Simulation summary

Within rev-vdW-DF2, the reaction Ti(N(CH3)2)4* → Ti(N(CH3)2)3* + N(CH3)2* on Si-terminated C49-TiSi2(021) (axes a < c < b) (remark: this method missed its lab check) is found to have an activation barrier relative to the adsorbed reactant of 0.37 eV and an ETS relative to the gas-phase reactant of -1.39 eV.